First-principles data

At the HSE06 on r2SCAN+rVV10 geometries level, an isolated slab with 8 metal-atom layers built from bulk ferroelectric Pca21 Hf0.5Zr0.5O2 in the (011) orientation (polar axis [001], Hf planes alternating with Zr planes, adsorbed F⁻ (positive face) and H⁺ (negative face), each at a coverage of 1 per 37 Å²) (remark: not checked against measurements; sensitive to the arrangement of H) shows a vacuum level difference between the polar faces (positive minus negative) of 2.67 eV.